r²SCAN+rVV10 gives the etch step (*Si)2(*SiF)SiF + HF(g) → (*Si)(*SiF)SiF2 + *SiH (HF breaking the Si-Si back bond; doped with P; P in place of a subsurface Si, two bonds from the site) on Si(100)-(2×1):F with one F per dimer atom (cell area 1.18 nm²) (remark: a state is metallic, and so sensitive to the k-mesh; for very heavy doping, and the dopant's effect is uncertain by about 0.1 eV) a zero-point energy correction to the reaction energy relative to the separated reactants of 0.02 eV.
r²SCAN+rVV10 predicts that the reaction I* + H* → HI(g) (recombinative desorption) at facing atoms of two dimer rows (Si-I and Ge-H) on otherwise H-covered Si(001)-2×1 (2.36 nm² cell) (remark: a state with two lone dangling bonds may have a lower, spin-polarized form) has a change in zero-point energy on reaction to the separated products of -0.09 eV.
r²SCAN+rVV10 predicts that the reaction O-SiMe3* + Hf(NEtMe)4 → O-Hf(NEtMe)3* + SiMe3(NEtMe) (inhibitor's displacement; following O-H* + SiMe3(NMe2) → O-SiMe3* + HNMe2; the grafted Si is bonded to one O of the surface) on silanol-terminated SiO₂(101) in the α-cristobalite structure, αOH = 4.9 OH/nm² (single silanols only) (1.63 nm² supercell) (remark: other bonds change too) has a change in zero-point energy from the separated reactants to the separated products of 0.02 eV.
r²SCAN+rVV10 gives the reaction SiHCl(g) → SiHCl* (addition to dangling bonds; one Si atom bonds to the bare site) at a bare Si atom on otherwise H-covered 4H-SiC(0001) (a neighbouring Si bears H, 0.98 nm² cell) a ZPE correction to the reaction energy, separated reactants → product of 0.08 eV.
r²SCAN+rVV10 gives the ligand transfer F* + Hhfac → hfac* + HF, which hands hfac to a top Al atom (originally bonded to 3 O and 3 F) on fluorinated alpha-Al₂O₃(0001), 15.3 F/nm² (1.37 nm² supercell) (remark: the ligand ends on another atom) a ΔE_ZPE for the reaction, from isolated reactants to isolated products of -0.14 eV.
r²SCAN+rVV10 gives the reaction Hf(NMe2)4 → Hf(NMe2)3* + NMe2* (dissociative adsorption) on bare β-Si3N4(0001) (1.50 nm² cell) (remark: other bonds change too) a ZPE correction to the reaction energy, separated reactants → product of 0.09 eV.
r²SCAN+rVV10 predicts that the etch step *NiF + *F → NiF2(g) (the Ni is an adatom, and takes F from the terrace) on NiAl(110) with 9.7 F per square nanometre adsorbed on its terrace (0.92 nm² supercell) (remark: other bonds change too; the open-shell product is less sure) has a zero-point vibrational energy correction to the reaction energy, final state the separated products of -0.02 eV.
r²SCAN+rVV10 predicts that the reaction Si-O + HF → Si-F + H-O of one molecule with one Si-O bond in vitreous Si₂N₂O (for one reaction site picked to give a low-energy product, where O joining 2 Si at 89° is displaced from Si bonded to 3 O and 1 N, breaking a 1.68 Å bond) (remark: a learned potential made the glass; other bonds change too; the molecule splits at another bond first) has a ZPE correction to ΔE_rxn (relative to the separated gas molecule and glass) of 0.12 eV.
r²SCAN+rVV10 gives the reaction Si-N + HF → Si-F + H-N of one molecule with one Si-N bond in a-SiN:H ([H] = 20 at.%, cell composition Si₄₄N₆₂H₂₆) (for one representative 1.76 Å Si–N bond, attacked Si coordinated by 4 N, leaving N by 3 Si, at 120° and 122° to the breaking bond) (remark: the glass is a bond-switching model; other bonds change too; the attacked bond doesn't fully break) a ZPE correction to ΔE_rxn (relative to the separated gas molecule and glass) of 0.12 eV.